Calculated properties

formula	system	theory	remark	migration barrier (along [010]) [eV]	migration barrier (along [-100]) [eV]	migration barrier in the easiest direction minus the bulk's [eV]	migration barrier in the easiest direction minus the bulk's, plus the segregation energy [eV]
diffusion of the interstitial H along the coincidence interface of Al-terminated θ-CuAl2(001) with two sheets of graphene	3 surface cells on 20 of graphene, rotated 15°, with graphene strained by 3.5% and -0.4%	r2SCAN+rVV10	the same calculation in r2SCAN missed its lab check; an idealized interface	0.61	0.61	0.54	-0.01